Relaxed structures from a DFT study of an O vacancy near the interface of SiO2 on the polar faces of Al0.25Ga0.75N

They can include metastable forms and reference structures, such as a clean host or a free molecule. Learned potentials proposed many of the starting structures, and made any amorphous part.

A reaction's end (Al20Ga59H7N75O72Si33, charge +1), relaxed in r2SCAN:
266
Lattice="11.4786 0 0 -0.4415 11.4701 0 0.8757 -0.6175 24.9292" pbc="T T T"
N 2.276 8.84 0.449
N 8.478 7.18 0.493
N 4.604 11.059 0.574
N 9.381 4.158 0.677
N 6.221 4.898 0.741
N 3.275 5.72 0.713
N 0.139 6.448 0.698
N 5.406 7.933 0.676
N 1.012 3.397 0.844
N 10.733 9.564 0.843
N 7.766 10.324 0.832
N 1.859 0.417 0.866
N 10.354 1.134 0.925
N 7.202 1.905 0.86
N 4.108 2.699 0.948
Ga 8.01 5.408 1.247
Ga 10.273 7.713 1.229
Ga 4.076 9.298 1.206
Ga 6.772 0.084 1.335
Ga 3.726 0.848 1.298
Ga 11.131 4.701 1.329
Ga 1.899 7.03 1.261
Ga 7.199 8.517 1.298
Al 1.028 10.069 1.281
Ga 8.99 2.393 1.393
Ga 2.763 3.979 1.42
Al 4.998 6.177 1.369
Al 9.464 10.856 1.428
Al 0.573 1.66 1.453
Ga 5.887 3.172 1.489
N 8.007 5.452 3.236
N 10.25 7.724 3.212
N 7.131 8.488 3.248
N 4.08 9.229 3.214
N 1.075 9.987 3.2
N 6.746 0.092 3.29
N 3.701 0.859 3.279
N 0.602 1.65 3.319
N 8.946 2.411 3.34
N 11.144 4.696 3.277
N 4.98 6.223 3.274
N 1.947 7.017 3.251
N 9.418 10.798 3.304
N 5.881 3.212 3.404
N 2.782 4.005 3.356
Ga 1.924 0.332 3.866
Ga 10.294 1.131 3.911
Ga 7.18 1.879 3.949
Ga 4.094 2.66 3.934
Ga 1.005 3.445 3.934
Ga 9.365 4.217 3.911
Al 6.291 4.98 3.912
Al 3.236 5.754 3.904
Ga 0.141 6.485 3.865
Ga 8.485 7.225 3.877
Al 5.396 7.992 3.857
Al 2.356 8.762 3.872
Ga 10.755 9.505 3.853
Ga 7.631 10.276 3.897
Ga 4.546 11.023 3.903
N 1.906 0.342 5.821
N 10.28 1.121 5.85
N 6.291 4.977 5.813
N 3.2 5.764 5.814
N 0.161 6.455 5.848
N 8.485 7.249 5.834
N 5.381 8.03 5.775
N 2.373 8.741 5.807
N 10.741 9.516 5.811
N 7.154 1.846 5.889
N 4.08 2.658 5.882
N 0.965 3.456 5.869
N 9.412 4.225 5.862
N 7.585 10.312 5.857
N 4.564 11.009 5.879
Ga 0.579 1.636 6.434
Ga 8.941 2.411 6.43
Ga 2.748 3.968 6.45
Al 11.152 4.702 6.446
Al 1.898 6.991 6.425
Ga 10.266 7.734 6.428
Al 4.107 9.256 6.444
Ga 1.029 10.028 6.435
Ga 9.387 10.79 6.415
Al 6.732 0.094 6.458
Ga 3.671 0.848 6.458
Ga 5.865 3.192 6.479
Ga 8.047 5.468 6.503
Ga 4.978 6.251 6.497
Ga 7.143 8.51 6.48
N 11.15 4.672 8.338
N 1.9 6.978 8.345
N 6.724 0.115 8.357
N 3.634 0.892 8.427
N 0.603 1.594 8.379
N 8.929 2.402 8.353
N 5.828 3.229 8.445
N 2.773 3.929 8.397
N 10.23 7.75 8.376
N 4.139 9.229 8.37
N 1.028 10.085 8.427
N 9.379 10.781 8.361
N 7.998 5.446 8.461
N 5.023 6.247 8.5
N 7.096 8.485 8.455
Ga 10.264 1.127 8.914
Al 4.08 2.687 8.931
Ga 0.084 6.467 8.935
Ga 2.359 8.764 8.947
Al 1.901 0.386 8.971
Ga 7.173 1.907 9.013
Ga 0.995 3.395 9.03
Ga 9.378 4.171 9.011
Ga 3.24 5.691 9.044
Ga 10.702 9.518 8.975
Ga 7.597 10.288 8.984
Ga 4.537 11.042 8.996
Al 6.287 4.955 9.124
Ga 8.471 7.237 9.091
Al 5.391 8.005 9.15
N 10.248 1.143 10.82
N 4.042 2.714 10.787
N 1.903 0.394 10.929
N 9.397 4.101 10.93
N 11.595 6.499 10.86
N 7.621 10.303 10.926
N 7.222 1.908 10.972
N 0.955 3.295 10.987
N 3.164 5.729 11.044
N 8.491 7.238 11.039
N 2.321 8.727 10.963
N 10.713 9.551 10.97
N 4.508 11.028 10.975
N 6.284 4.931 11.091
N 5.319 8.07 11.133
Al 1.832 6.962 11.224
Ga 3.717 0.949 11.346
Ga 1.015 10.065 11.318
Ga 9.38 10.851 11.37
Ga 5.794 3.087 11.545
Ga 11.165 4.673 11.501
Ga 6.738 0.13 11.565
Al 0.474 1.528 11.551
Al 8.981 2.367 11.557
Ga 2.705 3.887 11.668
Ga 8.131 5.404 11.669
Ga 10.274 7.731 11.725
Ga 7.18 8.533 11.684
Al 3.979 9.353 11.723
Ga 4.953 6.216 11.807
O 11.592 0.779 13.104
O 5.151 2.039 13.051
O 9.272 2.064 13.242
H 2.769 3.769 13.189
O 11.402 5.128 13.239
H 10.499 7.9 13.232
O 3.257 9.773 13.305
O 6.795 -0.119 13.356
O 8.704 5.263 13.381
O 7.427 8.89 13.465
O 5.015 6.007 13.64
Si 10.231 0.998 13.983
O 8.939 11.017 13.975
Si 7.396 10.367 14.095
Si 10.104 5.216 14.178
Si 5.23 2.369 14.604
O 6.503 3.319 14.879
O 3.657 7.821 14.943
Si 3.358 9.393 14.888
Si 4.304 6.352 15.047
O 3.808 2.82 15.182
O 10.179 3.962 15.195
O 10.16 6.512 15.18
O 3.046 5.327 15.291
O 10.717 1.45 15.459
O 5.368 0.949 15.649
O 1.213 3.288 15.638
O 6.696 10.331 15.592
Si 2.718 3.842 15.838
O 2.045 9.61 15.85
Si 5.128 10.617 15.857
Si 11.134 2.942 15.974
O 7.869 5.491 15.97
Si 7.255 3.985 16.171
Si 9.045 6.614 16.326
O 5.263 6.411 16.382
H 4.904 1.215 16.468
O 8.715 8.211 16.524
O 11.02 9.616 16.601
O 8.265 2.888 16.781
Si 1.068 9.415 17.156
O 6.07 4.128 17.276
Si 9.573 9.354 17.314
O 3.025 3.795 17.401
O 4.703 10.561 17.402
O 10.754 3.026 17.559
O 8.677 10.696 17.551
Si 5.725 5.643 17.756
O 9.588 6.146 17.779
O 1.179 7.966 17.926
Si 9.22 2.889 18.108
O 1.458 10.576 18.241
O 7.044 6.18 18.567
Si 3.178 4.617 18.771
O 4.482 5.584 18.771
O 9.979 8.893 18.819
Si 8.528 -0.023 18.89
O 9.032 1.503 18.891
Si 5.383 -0.439 18.95
O 6.934 -0.062 19
O 1.893 5.57 18.957
Si 8.571 5.711 18.967
O 4.533 0.944 19.119
O 8.738 4.097 19.086
Si 1.465 7.093 19.29
Si 1.685 -0.37 19.775
O 3.386 3.437 19.834
O 4.502 9.774 19.871
O 2.125 1.171 19.986
O 2.71 7.809 20.029
Si 3.593 1.867 20.11
Si 9.986 9.81 20.166
O 8.63 10.672 20.204
O 11.181 10.892 20.18
O 9.027 6.436 20.324
O 11.675 6.909 20.304
Si 3.302 9.121 20.761
O 2.138 10.244 20.812
Si 10.281 7.115 21.095
O 10.096 8.707 21.319
O 4.348 1.902 21.524
O 5.811 -0.239 22.07
O 3.655 8.698 22.289
Si 5.257 1.159 22.612
O 10.166 6.472 22.611
O 6.166 8.632 23.136
O 5.34 4.18 23.226
O 1.555 7.311 23.228
O 11.486 4.254 23.28
O 2.745 4.708 23.33
O 6.446 1.939 23.392
O 10.18 1.91 23.377
O 8.777 4.111 23.367
O 7.41 6.256 23.388
O 1.544 0.888 23.49
O 4.684 6.606 23.527
Ga 6.016 10.365 23.512
O 8.2 -0.561 23.556
O 8.745 8.331 23.551
Si 2.679 8.388 23.569
O 10.336 10.352 23.61
O 4.131 0.624 23.731
Ga 7.015 3.729 23.724
Ga 1.177 5.571 23.672
Si 8.968 6.748 23.68
O 1.965 9.863 23.679
Si 10.2 3.457 23.787
Si 4.196 5.077 23.837
Si 6.153 7.234 23.824
Ga 11.275 0.596 23.871
Si 2.702 -0.056 24.034
Si 8.862 9.859 23.988
H 1.916 2.767 24.747
H 8.037 1.262 24.763
H 11.555 9.041 24.751
H 5.079 2.131 24.864

A reaction's end (Al20Ga59H7N75O72Si33, charge +1), relaxed in HSE06:
266
Lattice="11.4786 0 0 -0.4415 11.4701 0 0.8757 -0.6175 24.9292" pbc="T T T"
N 8.48 7.182 0.505
N 2.285 8.837 0.458
N 4.605 11.058 0.59
N 9.384 4.158 0.686
N 6.224 4.894 0.749
N 3.28 5.716 0.72
N 0.145 6.445 0.708
N 5.409 7.931 0.689
N 7.764 10.32 0.85
N 1.863 0.412 0.878
N 10.354 1.136 0.937
N 7.203 1.904 0.872
N 1.016 3.393 0.855
N 10.738 9.562 0.851
N 4.112 2.693 0.961
Ga 10.278 7.711 1.235
Ga 4.078 9.296 1.215
Ga 6.773 0.084 1.346
Ga 3.727 0.845 1.313
Ga 11.135 4.698 1.335
Ga 8.011 5.407 1.25
Ga 1.905 7.028 1.265
Ga 7.2 8.512 1.308
Al 1.033 10.063 1.285
Ga 8.99 2.394 1.401
Ga 2.768 3.975 1.425
Al 5.002 6.173 1.375
Al 9.468 10.855 1.432
Al 0.574 1.655 1.461
Ga 5.888 3.171 1.498
N 8.007 5.449 3.238
N 10.25 7.72 3.215
N 4.08 9.226 3.22
N 1.077 9.983 3.205
N 6.745 0.09 3.298
N 3.701 0.856 3.289
N 0.603 1.646 3.325
N 8.944 2.409 3.344
N 11.143 4.693 3.282
N 4.98 6.219 3.277
N 1.948 7.013 3.254
N 7.131 8.484 3.254
N 9.417 10.795 3.306
N 5.881 3.208 3.411
N 2.783 4.002 3.36
Ga 10.754 9.501 3.85
Ga 1.924 0.328 3.868
Ga 10.293 1.128 3.907
Ga 4.095 2.659 3.937
Ga 1.005 3.444 3.933
Ga 9.364 4.213 3.912
Al 6.292 4.977 3.913
Al 3.236 5.752 3.904
Ga 0.142 6.481 3.865
Ga 8.484 7.221 3.879
Al 5.396 7.988 3.858
Al 2.358 8.757 3.874
Ga 7.629 10.274 3.896
Ga 4.546 11.019 3.908
Ga 7.18 1.876 3.955
N 1.903 0.338 5.825
N 10.277 1.119 5.844
N 6.29 4.973 5.811
N 3.2 5.759 5.813
N 0.159 6.452 5.845
N 8.483 7.244 5.831
N 5.38 8.024 5.773
N 2.37 8.737 5.808
N 10.737 9.513 5.805
N 7.153 1.842 5.893
N 4.08 2.653 5.883
N 0.964 3.452 5.866
N 9.408 4.219 5.861
N 7.581 10.308 5.854
N 4.56 11.006 5.88
Ga 0.572 1.633 6.429
Ga 8.941 2.405 6.432
Ga 2.747 3.962 6.444
Al 11.148 4.698 6.437
Al 1.896 6.983 6.417
Ga 10.263 7.732 6.421
Al 4.107 9.25 6.433
Ga 1.021 10.023 6.428
Ga 9.383 10.788 6.406
Al 6.73 0.089 6.458
Ga 3.669 0.846 6.455
Ga 5.862 3.189 6.477
Ga 8.043 5.463 6.499
Ga 4.979 6.246 6.49
Ga 7.141 8.507 6.473
N 11.143 4.668 8.326
N 1.896 6.969 8.338
N 9.371 10.78 8.345
N 6.716 0.109 8.356
N 3.631 0.888 8.426
N 0.591 1.594 8.373
N 8.928 2.395 8.353
N 5.826 3.228 8.44
N 2.773 3.923 8.388
N 10.223 7.748 8.366
N 7.096 8.48 8.443
N 4.136 9.222 8.357
N 1.014 10.078 8.42
N 7.993 5.438 8.455
N 5.024 6.24 8.489
Al 1.888 0.384 8.943
Ga 10.255 1.112 8.921
Al 4.081 2.687 8.927
Ga 0.074 6.463 8.915
Ga 2.354 8.759 8.916
Ga 7.168 1.906 9.004
Ga 0.992 3.397 9.012
Ga 9.373 4.167 9.002
Ga 3.244 5.684 9.028
Ga 10.677 9.518 8.972
Ga 7.598 10.283 8.974
Ga 4.53 11.029 8.982
Al 6.286 4.95 9.128
Ga 8.466 7.227 9.079
Al 5.392 7.998 9.129
N 10.242 1.125 10.827
N 4.046 2.708 10.785
N 11.589 6.496 10.837
N 1.888 0.387 10.894
N 9.394 4.105 10.92
N 2.308 8.723 10.924
N 7.616 10.296 10.902
N 7.218 1.901 10.955
N 0.954 3.309 10.964
N 3.165 5.731 11.023
N 8.49 7.228 11.023
N 10.687 9.556 10.964
N 4.479 11.01 10.977
N 6.281 4.931 11.098
N 5.32 8.066 11.108
Al 1.827 6.956 11.169
Ga 0.992 10.058 11.244
Ga 3.692 0.943 11.284
Ga 9.355 10.847 11.45
Ga 6.725 0.122 11.524
Al 0.478 1.547 11.506
Al 8.978 2.369 11.527
Ga 11.16 4.676 11.498
Ga 5.798 3.084 11.575
Ga 2.705 3.887 11.654
Ga 8.132 5.403 11.673
Ga 10.272 7.726 11.706
Ga 7.184 8.528 11.653
Al 3.966 9.315 11.683
Ga 4.945 6.221 11.79
O 11.658 0.892 13.098
O 5.229 2.12 13.084
O 9.283 2.119 13.218
H 2.775 3.78 13.178
O 11.396 5.161 13.226
H 10.521 7.892 13.216
O 6.796 -0.208 13.293
O 3.195 9.565 13.307
O 8.717 5.288 13.384
O 7.517 8.867 13.432
O 4.969 6.176 13.632
O 9.004 11.045 13.724
Si 10.271 1.065 13.918
Si 7.467 10.358 14
Si 10.112 5.237 14.184
Si 5.29 2.358 14.669
O 6.466 3.453 14.927
Si 3.155 9.225 14.865
Si 4.319 6.309 15.091
O 3.813 2.751 15.178
O 10.225 3.979 15.193
O 10.164 6.527 15.197
O 3.631 7.78 15.215
H 4.401 10.18 15.164
O 3.085 5.26 15.26
O 10.688 1.448 15.429
O 5.643 1.027 15.55
O 1.236 3.241 15.646
O 6.901 10.395 15.553
Si 2.753 3.776 15.833
O 1.971 9.634 15.858
Si 11.151 2.93 15.964
O 7.905 5.493 16.027
Si 5.484 11.009 15.979
Si 7.269 3.993 16.223
O 5.31 6.321 16.391
Si 9.066 6.62 16.36
O 8.716 8.214 16.57
O 10.981 9.642 16.654
O 8.297 2.884 16.784
Si 1.018 9.424 17.207
O 3.039 3.818 17.399
O 6.151 4.111 17.396
Si 9.542 9.359 17.38
O 4.923 10.598 17.403
O 10.776 3.002 17.549
O 8.641 10.69 17.643
Si 5.763 5.625 17.807
O 9.621 6.174 17.813
O 1.16 7.973 17.945
Si 9.248 2.891 18.11
O 1.456 10.584 18.257
O 7.071 6.203 18.61
Si 3.197 4.621 18.77
O 4.497 5.593 18.793
O 9.072 1.521 18.925
O 9.979 8.906 18.872
Si 5.434 -0.419 18.985
Si 8.555 0.005 18.987
O 1.914 5.578 18.967
Si 8.598 5.718 18.987
O 8.779 4.107 19.082
O 6.968 -0.007 19.15
O 4.53 0.91 19.162
Si 1.472 7.091 19.305
Si 1.714 -0.354 19.794
O 3.406 3.437 19.827
O 4.53 9.755 19.842
O 2.129 1.19 19.996
O 2.713 7.83 20.02
Si 3.606 1.87 20.116
Si 10.017 9.816 20.221
O 11.224 10.879 20.221
O 11.693 6.904 20.327
O 8.684 10.706 20.288
O 9.053 6.429 20.351
Si 3.331 9.126 20.752
O 2.193 10.27 20.807
Si 10.301 7.11 21.12
O 10.13 8.7 21.355
O 4.348 1.915 21.538
O 5.801 -0.233 22.097
O 3.663 8.689 22.281
Si 5.248 1.168 22.625
O 10.171 6.475 22.636
O 5.359 4.209 23.226
O 1.578 7.305 23.244
O 6.164 8.634 23.161
O 11.489 4.26 23.296
O 2.76 4.707 23.343
O 6.431 1.95 23.407
O 10.192 1.917 23.388
O 8.782 4.111 23.384
O 7.415 6.262 23.404
O 1.544 0.875 23.515
O 4.683 6.617 23.548
Ga 6.016 10.368 23.529
O 8.197 -0.563 23.583
O 8.741 8.334 23.567
Si 2.701 8.382 23.572
O 10.329 10.353 23.644
O 4.125 0.636 23.746
Ga 7.019 3.731 23.73
Ga 1.193 5.567 23.683
Si 8.969 6.752 23.696
O 1.993 9.859 23.689
Si 10.205 3.462 23.799
Si 4.207 5.083 23.845
Si 6.157 7.235 23.841
Ga 11.274 0.597 23.885
Si 2.708 -0.061 24.05
Si 8.857 9.857 24.012
H 8.037 1.259 24.778
H 1.918 2.754 24.76
H 11.56 9.044 24.761
H 5.086 2.116 24.878

A reaction's end (Al20Ga59H7N75O72Si33, charge +1), relaxed in HSE06:
266
Lattice="11.4786 0 0 -0.4415 11.4701 0 0.8757 -0.6175 24.9292" pbc="T T T"
N 8.49 7.195 0.495
N 2.291 8.845 0.468
N 4.619 11.069 0.585
N 9.394 4.168 0.686
N 3.291 5.726 0.723
N 0.155 6.452 0.715
N 5.418 7.946 0.688
N 6.233 4.905 0.75
N 7.777 10.336 0.845
N 1.871 0.417 0.89
N 10.366 1.144 0.939
N 7.214 1.915 0.874
N 1.026 3.401 0.86
N 10.746 9.572 0.858
N 4.122 2.703 0.963
Ga 10.288 7.721 1.241
Ga 4.09 9.309 1.221
Ga 3.741 0.854 1.317
Ga 11.145 4.705 1.343
Ga 8.022 5.42 1.251
Ga 1.915 7.035 1.278
Ga 7.212 8.526 1.308
Al 1.04 10.07 1.302
Ga 6.784 0.095 1.351
Ga 9.002 2.404 1.407
Ga 2.779 3.985 1.432
Al 5.012 6.186 1.379
Al 9.478 10.865 1.442
Al 0.585 1.664 1.471
Ga 5.898 3.182 1.504
N 8.02 5.46 3.239
N 10.263 7.729 3.22
N 4.094 9.236 3.222
N 1.089 9.989 3.215
N 6.759 0.098 3.3
N 3.716 0.864 3.291
N 0.615 1.655 3.332
N 8.959 2.418 3.35
N 11.156 4.701 3.287
N 4.993 6.23 3.281
N 1.961 7.021 3.262
N 7.145 8.495 3.254
N 9.431 10.803 3.314
N 5.894 3.218 3.414
N 2.796 4.011 3.365
Ga 1.94 0.336 3.874
Ga 10.307 1.136 3.921
Ga 4.108 2.667 3.945
Ga 1.018 3.452 3.942
Ga 9.377 4.223 3.92
Al 6.306 4.987 3.92
Al 3.25 5.76 3.914
Ga 0.155 6.489 3.875
Ga 8.496 7.231 3.885
Al 5.41 7.998 3.865
Al 2.373 8.765 3.885
Ga 10.767 9.509 3.863
Ga 7.642 10.283 3.906
Ga 4.56 11.028 3.917
Ga 7.193 1.884 3.96
N 1.922 0.345 5.823
N 6.306 4.981 5.818
N 3.215 5.767 5.82
N 8.498 7.252 5.837
N 5.396 8.034 5.779
N 2.389 8.745 5.814
N 10.756 9.52 5.817
N 10.294 1.125 5.857
N 7.166 1.848 5.894
N 4.094 2.661 5.887
N 0.979 3.458 5.872
N 9.424 4.229 5.867
N 0.175 6.457 5.852
N 7.598 10.316 5.862
N 4.578 11.014 5.885
Ga 0.598 1.637 6.438
Ga 8.951 2.414 6.434
Al 11.165 4.702 6.45
Al 1.913 6.993 6.427
Ga 10.28 7.736 6.431
Al 4.125 9.259 6.449
Ga 1.045 10.035 6.44
Ga 9.4 10.793 6.422
Al 6.746 0.097 6.468
Ga 3.684 0.852 6.466
Ga 5.877 3.195 6.485
Ga 2.761 3.97 6.455
Ga 8.059 5.472 6.509
Ga 4.994 6.255 6.5
Ga 7.156 8.515 6.485
N 11.162 4.667 8.339
N 1.913 6.979 8.344
N 6.737 0.116 8.364
N 3.65 0.895 8.425
N 0.623 1.593 8.378
N 8.936 2.402 8.352
N 5.843 3.229 8.446
N 2.784 3.931 8.395
N 10.243 7.748 8.373
N 4.158 9.233 8.371
N 1.048 10.093 8.426
N 9.393 10.781 8.366
N 8.01 5.447 8.465
N 5.04 6.25 8.497
N 7.114 8.487 8.455
Ga 10.281 1.135 8.898
Al 4.092 2.688 8.932
Ga 0.097 6.464 8.926
Ga 2.377 8.768 8.936
Al 1.924 0.395 8.987
Ga 7.182 1.907 9.023
Ga 1.009 3.39 9.034
Ga 9.387 4.168 9.01
Ga 3.258 5.692 9.038
Ga 10.725 9.516 8.966
Ga 7.607 10.288 8.988
Ga 4.547 11.048 9.005
Al 6.298 4.954 9.13
Ga 8.484 7.238 9.095
Al 5.409 8.007 9.15
N 10.261 1.152 10.796
N 4.05 2.725 10.777
N 0.133 6.492 10.849
N 1.933 0.402 10.95
N 9.404 4.095 10.926
N 2.335 8.727 10.938
N 7.648 10.3 10.933
N 7.225 1.899 10.983
N 0.96 3.285 10.99
N 3.179 5.736 11.027
N 8.508 7.236 11.039
N 10.742 9.548 10.953
N 4.518 11.034 10.977
N 6.29 4.928 11.094
N 5.342 8.074 11.13
Al 1.848 6.965 11.19
Ga 1.041 10.07 11.308
Ga 9.416 10.854 11.312
Ga 3.757 0.975 11.405
Al 8.989 2.357 11.549
Ga 11.173 4.667 11.493
Ga 6.753 0.117 11.578
Al 0.477 1.511 11.554
Ga 5.793 3.083 11.566
Ga 2.714 3.892 11.653
Ga 8.136 5.399 11.658
Ga 10.297 7.727 11.711
Ga 7.205 8.534 11.704
Al 3.992 9.35 11.697
Ga 4.96 6.221 11.8
O 5.104 2.018 13.029
O 11.531 0.679 13.066
O 9.262 2.009 13.226
H 2.771 3.806 13.179
O 11.386 5.128 13.226
H 10.538 7.899 13.221
O 6.763 -0.243 13.349
O 3.227 9.727 13.274
O 8.694 5.237 13.368
O 7.474 8.847 13.491
O 5 6.057 13.633
Si 10.204 0.949 13.992
Si 7.381 10.309 14.147
O 8.889 11.007 14.113
Si 10.09 5.199 14.162
Si 5.178 2.275 14.63
O 6.401 3.332 14.861
Si 3.371 9.393 14.855
Si 4.299 6.353 15.05
O 3.67 7.834 14.986
O 3.737 2.795 15.122
O 10.17 3.944 15.173
O 10.135 6.491 15.164
O 3.051 5.324 15.289
O 10.755 1.445 15.428
O 5.401 0.917 15.497
O 6.61 10.272 15.624
O 1.194 3.319 15.664
Si 5.08 10.801 15.683
Si 2.72 3.829 15.824
O 7.822 5.482 15.941
O 2.098 9.614 15.891
Si 11.126 2.939 15.96
Si 7.187 3.974 16.128
Si 9.004 6.587 16.291
O 5.249 6.404 16.39
O 8.71 8.195 16.476
O 11.049 9.579 16.58
O 8.23 2.898 16.717
Si 1.076 9.366 17.149
O 6.061 4.128 17.289
Si 9.583 9.322 17.255
H 3.506 10.54 17.336
O 3.03 3.799 17.391
O 4.478 10.63 17.385
O 10.705 2.995 17.538
O 8.735 10.695 17.46
O 9.545 6.131 17.748
Si 5.711 5.636 17.757
O 1.183 7.936 17.932
Si 9.161 2.884 18.049
O 1.545 10.531 18.224
O 7.021 6.185 18.571
O 6.927 -0.234 18.781
Si 8.527 -0.055 18.773
O 8.919 1.493 18.817
Si 3.175 4.602 18.761
O 4.47 5.577 18.778
O 9.956 8.867 18.766
Si 8.544 5.693 18.943
Si 5.382 -0.431 19.014
O 8.698 4.079 19.05
O 1.884 5.544 18.978
O 4.602 0.946 19.251
Si 1.457 7.062 19.3
Si 1.695 -0.398 19.755
O 3.375 3.424 19.833
O 4.478 9.749 19.854
O 2.144 1.137 19.961
O 2.703 7.788 20.031
Si 9.962 9.793 20.099
O 8.618 10.676 20.11
O 11.181 10.854 20.087
Si 3.584 1.873 20.157
O 9.027 6.404 20.299
O 11.663 6.916 20.305
Si 3.283 9.092 20.771
O 2.123 10.215 20.805
Si 10.254 7.111 21.075
O 10.049 8.708 21.266
O 4.281 1.924 21.598
O 5.823 -0.201 22.067
O 3.652 8.693 22.292
Si 5.242 1.175 22.637
O 10.142 6.495 22.596
O 5.368 4.229 23.221
O 6.158 8.651 23.155
O 11.483 4.29 23.29
O 2.768 4.714 23.346
O 1.576 7.311 23.253
O 10.219 1.93 23.383
O 6.421 1.964 23.412
O 8.784 4.11 23.381
O 7.416 6.28 23.401
O 1.566 0.881 23.517
Ga 6.027 10.388 23.517
O 8.209 -0.548 23.568
O 4.684 6.633 23.553
Si 2.698 8.384 23.595
O 8.746 8.354 23.559
O 10.342 10.368 23.628
Ga 7.023 3.747 23.737
Ga 1.202 5.573 23.693
Si 8.969 6.773 23.686
O 1.987 9.859 23.699
O 4.152 0.595 23.762
Si 10.212 3.473 23.799
Si 6.159 7.252 23.842
Ga 11.293 0.607 23.891
Si 4.214 5.096 23.85
Si 8.871 9.876 24.007
Si 2.716 -0.065 24.065
H 8.051 1.27 24.78
H 1.93 2.76 24.766
H 11.571 9.056 24.768
H 5.102 2.129 24.881
